First-principles data

At the optB88-vdW//rev-vdW-DF2 level, SiHCl3 adsorbed on the Si-terminated (110) face of Mo3Si after preadsorption of 3.7 N(CH3)2 species per nm² (1.35 nm² of surface per periodic cell) (remark: the same calculation in rev-vdW-DF2 missed its lab check on clean surfaces; the search may have missed a lower arrangement of the layer) shows an adsorbate binding energy (negative = attractive) of -0.48 eV.

According to optB88-vdW//rev-vdW-DF2, the Cl adatom on I-precovered, Si-terminated CoSi2(111) (6.3 I/nm²) (1.12 nm² of surface per periodic cell) (remark: the same calculation in rev-vdW-DF2 missed its lab check on clean surfaces; the layer has a lower arrangement that the search missed) has an adsorbate binding energy (negative = attractive) of -3.06 eV and a ΔΔE_ads vs. clean surface (positive = weaker binding) of 0.10 eV.

According to RPBE-D3//r2SCAN+rVV10, Ru(EtCp)2 adsorbed on fluorinated bixbyite In2O3(111), with 3.4 bridging F per nm² (molecular adsorption, coverage 0.56 nm⁻²) (remark: not checked against measurements) has an electronic adsorption energy ΔE_ads, exothermic negative of -1.08 eV.

At the RPBE//rev-vdW-DF2 level, adsorbed MoI4 on Mo(110) with preadsorbed CH3 at 7.1 per nm² (1.12 nm² of surface per periodic cell) (remark: the same calculation in rev-vdW-DF2 missed its lab check on clean surfaces; the layer rearranges into a higher form than its reference, and a lower one may exist; an adsorbed state may be short-lived) shows an adsorbate binding energy (negative = attractive) of 2.01 eV.

At the HSE06-D3//r2SCAN+rVV10 level, acetic acid adsorbed on β-Si3N4(10-10) with 4.5 NH2 and 4.5 NH per nm² (molecular adsorption, coverage 0.76 nm⁻²) (remark: not checked against measurements) shows an electronic adsorption energy ΔE_ads, exothermic negative of -1.01 eV.

At the ωB97M-V//r2SCAN+rVV10 level, CF4 on unpassivated AlN(10-10) (molecular adsorption, coverage 1.08 nm⁻²) (remark: not checked against measurements) shows an electronic adsorption energy ΔE_ads, exothermic negative of -0.38 eV.

At the HSE06-D3//r2SCAN+rVV10 level, Ta(NtBu)(NEt2)3 adsorbed on a free monolayer of WS2 (molecular adsorption, coverage 0.72 nm⁻²) (remark: not checked against measurements) shows an electronic adsorption energy ΔE_ads, exothermic negative of -1.52 eV.

At the RPBE-D3//r2SCAN+rVV10 level, HNMe2 adsorbed on GaN(10-10), with one NH2 on each top Ga and one H on each top N (molecular adsorption, coverage 1.01 nm⁻²) (remark: not checked against measurements) shows an electronic adsorption energy ΔE_ads, exothermic negative of -0.54 eV.

At the RPBE-D3//r2SCAN+rVV10 level, aniline adsorbed on bare Si(111), with adatoms and rest atoms (2×2) (molecular adsorption, coverage 0.65 nm⁻²) (remark: the same calculation in r2SCAN+rVV10 missed its lab check) shows an electronic adsorption energy ΔE_ads, exothermic negative of -0.86 eV.

According to optB88-vdW//rev-vdW-DF2, adsorbed CH3CH2I on Ru(0001) with preadsorbed CO at 9.8 per nm² (1.02 nm² of surface per periodic cell) (remark: the same calculation in rev-vdW-DF2 missed its lab check on clean surfaces) has an adsorbate binding energy (negative = attractive) of -1.37 eV and a ΔΔE_ads vs. clean surface (positive = weaker binding) of 0.03 eV.

According to r2SCAN+rVV10//rev-vdW-DF2, Ru(tmm)(CO)3 adsorbed on Al-terminated RuAl(100) precovered with 16.1 H per nm² (1.61 nm² cell, tmm: trimethylenemethane) (remark: the same calculation in rev-vdW-DF2 missed its lab check on clean surfaces) has an adsorbate binding energy (negative = attractive) of -2.86 eV and a ΔΔE_ads vs. clean surface (positive = weaker binding) of -1.33 eV.

At the optB88-vdW//rev-vdW-DF2 level, AlH(CH3)2 coadsorbed with a pre-existing Cp adlayer (3.0 per nm²) on Al/Sc-terminated Al3Sc(111) (2.03 nm² of surface per periodic cell) (remark: the same calculation in rev-vdW-DF2 missed its lab check on clean surfaces; the surface itself rearranges; may include a further rebuilding of the surface) shows an adsorbate binding energy (negative = attractive) of -1.42 eV.